Computed values

formula; system; method; remark; result
gaseous TaO2I; name: iododioxotantalum; ωB97M-V//ωB97X-D3(BJ); not checked against measurements; "IP_vert 10.20 eV; adiabatic IE 9.81 eV; adiabatic electron affinity (AEA) 2.82 eV"
the reaction Co(CH2CHCH2)* → Co* + CH2CHCH2* on Co/Si-terminated CoSi(100) precovered with 15.4 Si per nm²; 1.17 nm² cell; rev-vdW-DF2; "this method puts whole depositions too far uphill; the surface itself rearranges; the layer rearranges into a higher form than its reference, and a lower one may exist"; reaction energy at infinite separation of the adsorbed species -1.26 eV
amorphous SiO2 with 4.1 OH per nm²; "reaction O-H* + Hf(NMe2)4 → O-Hf(NMe2)3* + HNMe2 (Hf(NMe2)4 = tetrakis(dimethylamido)hafnium) at a full inhibitor layer of HCOOH (bound by HCOOH + OH* → CHO2* + H2O; 4.1 per nm²), less one molecule per cell,, 1.45 nm² cell"; rev-vdW-DF2//r2SCAN+rVV10; "not checked against measurements; from a constrained structure, not a true saddle; one patch of a glass that a learned potential made; the slab has a lower form"; "saddle-point energy relative to the isolated reactants -0.79 eV; ΔE‡ (from the adsorbed state) 0.05 eV"
HfCl4 adsorbed on Ir(111), with a quarter layer of O in fcc hollows (2×2); coverage 0.98 per nm², intact; r2SCAN+rVV10; -; "surface deformation energy 0.33 eV; adsorbate deformation energy 1.61 eV; interaction energy between the deformed adsorbate and the deformed surface -4.46 eV; nonlocal vdW term of the adsorption energy -0.81 eV; adsorption-induced change in zero-point energy 0.02 eV; highest-frequency harmonic mode of the adsorbate 377 1/cm"